Simulation summary

1. monoclinic In₂Ga₂BAs₅ in C2, No. 5: PET-OMAD-S+D3(BJ) (machine-learned potential) Voigt–Reuss–Hill shear modulus 34.18 GPa, E_VRH 88.63 GPa, frequency of the highest optical mode at Γ in the computed cell 536.7 1/cm, total-energy difference E − E(ordered I4̄m2) -0.519 meV atom⁻¹, Hill-averaged Poisson ratio 0.296, calculated Vickers hardness (empirical relation) 5.162 GPa
2. tetragonal Li₂SrGeSe₄ in I4̄2m, No. 121, at 2 gigapascals: DFT-r2SCAN photon energy at which the absorption coefficient reaches 10 μm⁻¹ 3.261 eV, reflectivity R(λ = 589 nm) 20.14 %, refractive index at 589 nm 2.628, 589 nm extinction coefficient 0.006, refractive index at 193 nm 2.075, 193 nm extinction coefficient 1.944
3. tetragonal CrIr₂ in I4/mmm, No. 139: PBEsol+DMFT largest long-lived d-shell local moment in the paramagnetic state 0.388 μB, maximum instantaneous local moment of a d shell 2.034 μB, mass enhancement m*/m 1.217
4. orthorhombic ordered Ga₀.₆Al₀.₄P₀.₈Sb₀.₂ in Imm2, No. 44: DFT-r2SCAN electron effective mass 0.22 m_e